Simulation summary

When the (010) surface of URuB₄ (Cmmm, No. 65) (9.3-Å-thick slab) is calculated with r2SCAN, the surface formation energy is 2.89 J/m². When the (111) surface of Na (Im3̄m, No. 229) (9.6-Å-thick slab) is calculated with HSE06, the calculated E_gap is 0.00 eV. When bulk Na (bcc, Im-3m) is measured, the band gap is 0 eV (a metal, no gap). When a Zn-for-Ag substitution (ZnAg) in NaAgIn₂Te₄ (I4̄, No. 82) (1/4 substitution) is calculated with HSE06 (remark: doubtful: it includes the strain energy of another functional's geometry), the energy of substitution is 0.53 eV. We ran HSE06 on the (001) surface of TaRh (P2/m, No. 10) (18.1-Å-thick slab) (remark: doubtful: it includes the strain energy of another functional's geometry) and found that its surface formation energy is 2.41 J/m².